[ωB97X-D3(BJ)] gaseous BMe(NH2)2, name: diamino(methyl)borane: B-C distance = 1.588 Å, B-N distance (center to ligand) = 1.422 Å, C-B-N angle = 120 degrees, N-B-N angle = 120 degrees
[PBE0-D3(BJ)] gaseous B(CF3)3: B-C distance (centre to ligand) = 1.604 Å, intrinsic atomic orbital charge on the central B = 0.27 e, Bader charge on the central B = 1.97 e
[ωB97X-D3(BJ)] TS of the ligand exchange SiH(CH3)3(g) + BH3(g) → SiH2(CH3)2(g) + BH2CH3(g), S = 0 pathway: B-C distance (forming bond) = 1.90 Å, B-C Mayer bond order (forming bond) = 0.48
[ωB97X-D3(BJ)] gaseous BMe(OH2), name: aqua(methyl)boron: B-C distance = 1.529 Å, B-O distance = 3.257 Å, C-B-O angle = 171 degrees
[ωB97X-D3(BJ)] gaseous BMe(PH3), name: methyl(phosphine)boron (remark: a ground state's spin is unsure): B-C distance = 1.568 Å, B-P distance = 1.802 Å, C-B-P angle = 139 degrees
[ωB97X-D3(BJ)] BCl3 + Al(CH3)3 → BCl2CH3 + Al(CH3)2Cl (gas-phase ligand exchange): B-C distance (new bond in the first product) = 1.56 Å, B-C Mayer bond order (new bond in the first product) = 1.21, Hirshfeld charge on the B in the first product = 0.18 e, Al-Cl distance (new bond in the second product) = 2.11 Å, Al-Cl Mayer bond order (new bond in the second product) = 1.14, Hirshfeld charge on the Al in the second product = 0.58 e
[ωB97X-D3(BJ)] gaseous BMe2(SMe), name: (methanethiolato)dimethylborane: B-C distance (center to ligand) = 1.574 Å, B-S distance = 1.788 Å, C-B-C angle = 122 degrees, smallest C-B-S angle = 116 degrees, largest C-B-S angle = 122 degrees
[PBE0-D3(BJ)] gaseous [B(vinyl)Cl2]2: B-C distance (centre to ligand) = 1.535 Å, B-Cl distance (centre to ligand) = 1.752 Å, intrinsic atomic orbital charge on the central B = 0.20 e, Bader charge on the central B = 2.05 e, distance between the two central atoms = 3.810 Å